[HSE] ordered Mg0.75Zn0.25O (C2/m, No. 12), neutral vacancy on the oxygen sublattice (V_O) (site 3 of 4), 32 atoms/cell: theoretical widest band gap in the vicinity of the Fermi level = 2.102 eV, theoretical energy gap between occupied and unoccupied states = 2.102 eV
[PET-OMat-S (machine-learned potential)] barium gold zinc arsenide Ba3Au2Zn2As4 (P-3m1, No. 164), neutral vacancy on the arsenic sublattice (V_As) (3-fold site), 33-atom supercell, referenced to the pure elements: formation enthalpy = 2.2 eV
[MS1] zinc tungsten nitride ZnWN2 (P63mc, No. 186), nitrogen-site silicon (Si_N) (6-fold site), 6.25% Si-doped: density of electronic states g(E) within roughly 0.4 eV on either side of the Fermi level = 0.101 states/eV per atom
[HSE] zinc molybdenum oxide Zn3Mo2O9 (P21/m, No. 11), molybdenum-site germanium (Ge_Mo) (site 2 of 2), 1/4 substitution (remark: doubtful: it includes the strain energy of another functional's geometry): ΔE_sub = 6.5 eV
[r²SCAN] Y2Ir3Ga (P63/mmc), neutral Y vacancy, 36-atom cell: avg. 1NN radial relaxation around the defect (+ outward, − inward) = -0.048 Å, largest displacement magnitude among host-lattice atoms = 0.804 Å
[GGA-PBEsol] yttrium silver zirconium sulfide YAgZrS4 (Imma, No. 74), neutral hydrogen interstitial defect (H_i), 28-atom supercell, referenced to the pure elements: formation enthalpy = 0.8 eV
[HISS] SbP (R3m, No. 160), ultrathin sheet, 1 monolayer (remark: doubtful): EA = 3.3 eV
[r²SCAN] Ba2SiS4 (Ama2, No. 40), silicon-site antimony (Sb_Si), 1/4 substitution: total spin magnetic moment of the cell = 1 Bohr magnetons, maximum spin magnetic moment on a single atom = 0.249 Bohr magnetons
[GGA-PBEsol] MgYAu2 (P4/mmm): volume per atom = 20 Å3/atom
[HSE12s] Sr2Pb4TeSe5 (C2, No. 5): theoretical VBM–CBM gap = 1.7 eV
[MACE-MPA-0 (machine-learned potential)] Ba2CaUO6 (P21/c), neutral U vacancy, 40-atom cell, from the pure elements: formation enthalpy = 20.8 eV
[HSE12s] ordered Sr0.5Ca1.5Ge (Pmc21, No. 26), (010) surface plane, 9.0 Å thick film: theoretical minimum direct energy gap = 0.322 eV
[HISS] Ag7Au2 intermetallic (C2/m, No. 12): theoretical VBM–CBM gap = 0.0 eV
[optB88-vdW] CaLaYAg intermetallic (P4mm, No. 99): density of electronic states g(E) within roughly 0.2 eV on either side of the Fermi level = 1.252 states/eV per atom
[GGA-PBEsol] FePt5Zn4 intermetallic (P4/mmm, No. 123): volume per atom = 14 Å3/atom
[r2SCAN+D3(BJ)] γ-Y2Si2O7 (P21/c, No. 14), yttrium-site cadmium (Cd_Y), 1/8 substitution (remark: doubtful: the cell isn't fully relaxed): total spin magnetic moment of the cell = 1 Bohr magnetons, maximum spin magnetic moment on a single atom = 0.178 Bohr magnetons
[r²SCAN] vanadium cobalt silicide VCoSi (R-3m, No. 166), (11-20) surface plane, 7.5 Å thick film (remark: doubtful): average nearest-neighbour interatomic distance = 2.272 Å, slab thickness d between the centres of the outermost atoms = 5.875 Å, min. internuclear distance = 2.214 Å
[SCAN] GeTe2 (I-42d), (110) surface, 8.3 Å film: EA = 4.2 eV
[r2SCAN+D3(BJ)-ATM+SOC] SrB2C2 (P4/mbm), (100) surface, 10.8 Å film: theoretical minimum direct energy gap = 1.091 eV
[BLYP] ZrAgZn2 (Fm-3m), Mg substituting for Zn, 1 in 16 (remark: doubtful: it includes the strain energy of another functional's geometry): ΔE_sub = 0.1 eV
[AM05] 211 MAX phase V2AlC, vanadium-site zirconium (Zr_V), 1/16 substitution (remark: doubtful: it includes the strain energy of another functional's geometry): ΔE_sub = 0.6 eV
[MS-PBEl] calcium lanthanum copper silicide Ca2LaCu4Si4 (C2/m, No. 12): density of electronic states g(E) within roughly 0.4 eV on either side of the Fermi level = 0.427 states/eV per atom
[HISS] Ti5V2C3 (R-3m): density of electronic states g(E) within roughly 0.4 eV on either side of the Fermi level = 0.446 states/eV per atom
[r²SCAN] platinum gallium sulfide PtGaS (P21, No. 4): unit-cell parameter a = 6.079 Å, b lattice parameter = 6.078 Å, length of lattice vector c = 6.180 Å, theoretical density = 9.496 g/cm^3, average nearest-neighbour interatomic distance = 2.383 Å, angle between the a and c axes of the conventional cell = 114.6 °